HSE06 ΔSCF on r2SCAN+rVV10 geometries predicts that a Te atom (bonded to 2 C) of gaseous bis(tert-butyl)tellurium (Te(tBu)2) (free molecule) (remark: its lab check passed, but lacked some of these elements) has a core-level Te 3d5/2 binding-energy shift (relative to Te bonded to 2 C in gaseous TeEt2) of -0.56 eV.